## amorphous phase of InGaZnO4 (3 K/ps quench), O atom (bonded to 1 In, 1 Ga and 1 Zn at 1.91 to 2.13 Å), non-defective cell, melt-quench realization 2
LAK on r2SCAN geometries results
remark: such values missed their lab check; a learned potential made the glass; the sign means little, as η is near 1
quadrupole coupling C_Q of ¹⁷O: -2.81 MHz